DFT results

AM05 predicts that tetragonal Ga4NPAs2 (I-42m, no. 121) has a formation energy per atom of -0.30 eV/atom.
r²SCAN gives orthorhombic Ti3Al (Pmmn, no. 59) a formation energy per atom of -0.30 eV/atom. In the lab, Ti3Al (P63/mmc) shows a formation enthalpy of -101.2 kJ/mol (from fcc Al and alpha-Ti).
MS-PBEl gives tetragonal YTiNbIr2 (I-4m2, no. 119) (remark: doubtful: it includes the strain energy of another functional's geometry) a formation energy per atom of -0.72 eV/atom.
N12 gives hexagonal Ti4InGeC2 (P-6m2, no. 187) (remark: doubtful: it includes the strain energy of another functional's geometry) a formation energy per atom of -0.79 eV/atom.
MACE-MPA-0 (machine-learned potential) gives a two-dimensional crystal of rhombohedral CoSe (R-3m, no. 166) (1 layer) (remark: doubtful: it includes the strain energy of another functional's geometry) a formation energy per atom of -0.22 eV/atom.
GGA-PBEsol predicts that Sc2IrRu3As4 (C222) has a formation energy per atom of -0.53 eV/atom.
HSE predicts that Hf2PtSi2 (P4/mbm) (remark: doubtful: it includes the strain energy of another functional's geometry) has a formation energy per atom of -1.06 eV/atom.
r²SCAN predicts that Co2PdCu3Sn2 (Fmmm) (remark: doubtful) has a formation energy per atom of 0.01 eV/atom.
HSE gives Ru4CoAl5 (P4/mmm) (remark: doubtful: it includes the strain energy of another functional's geometry) a formation energy per atom of -0.75 eV/atom.
GGA-PBEsol predicts that hexagonal MnFe2Ni (P-6m2, no. 187) (remark: doubtful) has a formation energy per atom of -0.01 eV/atom.
PET-MAD-S 1.6+D3(BJ) (machine-learned potential) gives monoclinic ScIn2AlGaN5 (Cm, no. 8) a formation energy per atom of -0.87 eV/atom.
PET-MAD-S 1.6 (machine-learned potential) predicts that tetragonal Cu8P (I4/mmm, no. 139) has a formation energy per atom of 0.01 eV/atom.
r²SCAN predicts that tetragonal MgY4In3 (I4/mmm, no. 139) has a formation energy per atom of -0.54 eV/atom.
HSE gives tetragonal LaCo2P2 (P4/nmm, no. 129) (remark: doubtful: it includes the strain energy of another functional's geometry) a formation energy per atom of -0.89 eV/atom.
GGA-PBEsol predicts that orthorhombic Ti3Pt3Ge2Si (Imm2, no. 44) has a formation energy per atom of -0.93 eV/atom.
PBEsol+D3(BJ) predicts that monoclinic SrGa4O7 (C2/c, no. 15) (remark: doubtful: it includes the strain energy of another functional's geometry) has a formation energy per atom of -2.19 eV/atom.